Simulation summary

We ran DFT-HSE06 on the (001) surface of AuSn (space group Pnma) (8.3 Å film) (remark: doubtful: it includes the strain energy of another functional's geometry) and found that its surface energy per unit area is 0.51 J/m2. When V2Pt9Au (space group #123) is calculated with DFT-r2SCAN, the near-Fermi-level density of states (DOS, window half-width ≈ 0.4 eV) is 0.866 states/eV per atom, the spin polarization P close to the Fermi level is 30.45 % and the maximum spin magnetic moment on a single atom is 1.269 Bohr magnetons. When VB3 (space group #12) is calculated with DFT-r2SCAN, the ΔEf is -0.55 eV atom⁻¹. We ran DFT-HSE06 on a neutral Sr vacancy (next to 8 Ag and 4 Si) in SrAgSi (space group I-4m2) (30-atom cell) and found that its near-Fermi-level density of states (DOS, window half-width ≈ 0.4 eV) is 0.453 states/eV per atom. When CaZn (space group #221) is calculated with DFT-r2SCAN, the unit-cell parameter a is 3.653 angstrom, the D_calc is 3.594 g/cm^3, the mean nearest-neighbour distance is 3.163 angstrom and the minimum atomic pair distance r_min is 3.163 angstrom. Experiment gives CaZn (CrB type, Cmcm) a density of 3.23 g/cm³ (X-ray density, X-ray diffraction). We ran DFT-r2SCAN on Ag2In (space group #63) and found that its ΔEf is -0.05 eV atom⁻¹. We ran DFT-PBEsol on the (110) surface of PdNiCu (space group I4mm) (3.7 Å film) and found that its surface energy per unit area is 2.05 J/m2. We ran DFT-HSE06 on HfZr2Zn3 (space group #123) and found that its calculated energy gap is 0.00 eV. We ran DFT-r2SCAN on In5NAs3Sb (space group #8) and found that its near-Fermi-level density of states (DOS, window half-width ≈ 0.4 eV) is 0.084 states/eV per atom. We ran WC on a (100)-oriented PtAg3 surface (space group #139) (t_film = 8.1 Å) and found that its calculated energy gap is 0.00 eV. When a (110)-oriented ReGaSi surface (space group #129) (t_film = 4.5 Å) is calculated with mTASK (remark: doubtful), the work function Φ is 4.00 eV. When Cl on the Se site in a sheet of MoSSe (substituted fraction x = 1/12) is calculated with DFT-PBEsol (remark: doubtful), the work function Φ is 3.98 eV. We ran DFT-PBEsol on Co7Pt (space group #71) and found that its net spin moment is 1.48 μB/atom. We ran SevenNet-0 (machine-learned potential) on the (10-10) surface of Pd2Cu7 (space group P-31m) (7.8 Å film) and found that its surface energy per unit area is 1.46 J/m2. When a (10-10)-oriented Hf2Fe3Sn surface (space group #194) (t_film = 4.4 Å) is calculated with DFT-PBEsol, the near-Fermi-level density of states (DOS, window half-width ≈ 0.2 eV) is 0.891 states/eV per atom, the spin polarization P close to the Fermi level is -37.93 % and the maximum spin magnetic moment on a single atom is 2.296 Bohr magnetons. We ran r²SCAN+rVV10 on a sheet of SnBiSbTe4 (space group P2/m) (2 layers) and found that its conduction band minimum below the vacuum level is 4.26 eV. We ran r²SCAN+SOC on a (001)-oriented Rh2Pt surface (space group #139) (t_film = 11.5 Å) and found that its surface energy per unit area is 2.79 J/m2. When In substituting for Ge in clinopyroxene CaZnGe2O6 (space group C2/c) (1 in 8) is calculated with DFT-r2SCAN, the unit-cell parameter a is 10.29 angstrom, the b-axis lattice constant is 8.968 angstrom, the cell parameter along the c axis is 5.452 angstrom, the avg. dopant–NN distance (4 neighbors) is 2.036 angstrom and the ΔV/V (per-atom volumes) is 1.738 %. When a neutral S-site vacancy (site 4 of 6) in PbCd5S6 (space group #6) (24-atom supercell, elemental reference states) is calculated with DFT-r2SCAN, the energy of formation is 3.08 eV. When a neutral Al-site vacancy in GaAlSSe2 (space group #9) (30-atom supercell, elemental reference states) is calculated with r²SCAN+D3(BJ) (remark: doubtful: it includes the strain energy of another functional's geometry), the energy of formation is 5.06 eV. When C on the N site (site 2 of 3) in Ca2MoN3 (space group #2) (substituted fraction x = 1/18) is calculated with DFT-HSE06 (remark: doubtful), the calculated maximum bandgap in the neighbourhood of the Fermi energy is 1.105 eV. When Ta4CdRh11 (space group #123) (middle pair) is calculated with TM, the near-Fermi-level density of states (DOS, window half-width ≈ 0.4 eV) is 0.588 states/eV per atom. We ran OFR2 on a (11-20) film of MgZn2P2 (≈8-Å-thick layer, indices in the ordered crystal's lattice basis) and found that its IP is 4.59 eV. We ran AM05 on Cl on the Se site in kesterite-type Ag2ZnGeSe4 (substituted fraction x = 1/16) and found that its calculated E_LUMO − E_HOMO is 0.000 eV.